First-principles data

anatase TiO2 co-doped with 2 Al and 1 Mo on Ti sites per 16 formula units (space group P-4m2, lowest-energy configuration sampled, fully relaxed at zero pressure) was studied in r2SCAN+rVV10 (remark: not checked against measurements), where its ⟨Ti–X⟩ bond length equals 1.941 angstrom, its shortest bond distance involving titanium equals 1.891 angstrom, its effective number of nearest neighbors around Ti equals 5.9, its max. Ti displacement from ideal site equals 0.08 angstrom, its ⟨Al–X⟩ bond length equals 1.905 angstrom and its shortest bond distance involving aluminum equals 1.880 angstrom. gaseous GeF2Cl2 (name: dichlorodifluorogermane) was studied in PBE0-D3(BJ)//ωB97X-D3(BJ) (remark: not checked against measurements), where its first adiabatic ionization energy equals 11.89 eV, its vertical first electron affinity equals 0.44 eV, its EA_ad equals 1.92 eV and its vertical detachment energy of the anion equals 3.69 eV.